First-principles data

LAK ΔSCF on r2SCAN geometries run on melt-quenched amorphous InGaZnO4 (quench rate 270 K/ps), O atom (neighbours Zn at 1.91 Å (which has 4 O), In at 2.11 Å (5 O), In at 2.15 Å (3 O); 3.48 Å from the defect) at an O vacancy holding one H (charge -1; as H on metal; the missing O was bonded to 2 In and 1 Ga; nearest metals Zn at 1.7 Å, In at 2.0 Å, In at 2.5 Å, Zn at 3.0 Å and Ga at 3.5 Å) (remark: not checked against measurements; a learned potential made the glass; it may ionize in a larger cell; metals trap two of the electrons, and in HSE06 such forms are almost never as stable as charge +1; without the cell's charged background, about 0.2 eV higher per unit of positive charge) finished: O 1s chemical shift in binding energy, referenced to the average of all O sites in the defect-free film = -1.46 eV
TASK run on an O vacancy near the interface of SiO2 on GaN(1-100), 3.5 Å into the amorphous SiO2 from interface 2, at a site bonded to 2 Si (remark: one site in one model; a metastable level in HSE06; the same calculation in HSE06 missed its lab check) finished: thermodynamic charge transition level ε(+2/+1) referenced to the GaN valence band maximum = 2.14 eV, thermodynamic charge transition level ε(+1/0) referenced to the GaN valence band maximum = 0.80 eV